Calculations on Pb2SnCd2S5 (11-20) (R3m) (8.0 Å thick film) with DFT (LDA) yield an electron affinity of 3.8 eV.

Experimentally, GaP (F-43m) has an electron affinity of 3.7 eV. Calculations on hexagonal GaP (11-20) (7.7 Å thick film) with DFT-PBEsol yield an electron affinity of 3.9 eV.

Calculations on a two-dimensional crystal of ordered GaSe0.5S0.5 (P3m1) (1L) with PBE+D3(BJ) (remark: doubtful) yield an electron affinity of 4.0 eV.

Calculations on GaPO4 (100) (I-4) (7.5 Å thick film) with HSE06@PBE yield an electron affinity of 5.0 eV.

With SCAN, we obtain for ordered AlP0.5As0.5 (11-20) (R3m) (6.0 Å thick film) an electron affinity of 5.1 eV.

Calculations on ordered HgS0.5Te0.5 (11-20) (R3m) (4.4 Å thick film) with DFT-PBEsol yield an electron affinity of 4.0 eV.

With HSE06@PBE, we obtain for AlBN2 (11-20) (P3m1) (5.7 Å thick film) an electron affinity of 2.4 eV.

Calculations on the (110) surface of NbNO (I41md) (4.2 Å film) with HSE06@PBE yield an electron affinity of 3.8 eV.

With DFT-r2SCAN, we obtain for KH2N (100) (P42/ncm) (12.4 Å thick film) an electron affinity of 1.1 eV.

With DFT (LDA), we obtain for a (001) film of Mg2ZnO3 (about 9 Å thick ({110} on the underlying cubic axes), with Ca for the outermost Mg) an electron affinity of 1.7 eV.

As measured, AlN (P63mc) has an electron affinity of 1.9 eV. With rVV10, we obtain for wurtzite AlN (10-10) (13.5 Å thick film) an electron affinity of 3.2 eV.

Calculations on a two-dimensional crystal of SnSSe (P21/m) (1L) with PBE+D3(BJ) yield an electron affinity of 5.2 eV.

With revPBE+D3, we obtain for ordered HgSe0.4Te0.6 (100) (Imm2) (9.2 Å thick film) an electron affinity of 4.0 eV.

With HSEsol, we obtain for the (11-20) surface of Al5PAs4 (R3m) (8.0 Å film) an electron affinity of 4.1 eV.

With DFT-PBE, we obtain for a (110) slab of cubic diamond (C) (3.8 Å slab, dangling bonds saturated with H) an electron affinity of 1.1 eV.

With DFT-PBEsol, we obtain for MgTa2O6 (001) (P42/mnm) (13.8 Å thick film) an electron affinity of 4.8 eV.